{"compound": "α-cristobalite SiO2(101) with 4.9 single silanols per nm²", "system": "reaction O-H* + GeCl4 + MeNH2 → O-GeCl3* + MeNH2·HCl (first ligand exchange), 1.63 nm² cell", "method": "HSE06-D3(BJ)//r²SCAN+rVV10 with a ωB97M-V cluster correction", "remark": "r2SCAN+rVV10 missed its lab check on barriers", "ΔE‡ relative to the adsorbed reactants [eV]": 0.41, "barrier height measured from the separated reactants [eV]": -1.00, "reverse barrier from the adsorbed products [eV]": 0.94, "overall activation energy (maximum energy increase from any state to any later state, including desorption) [eV]": 1.48}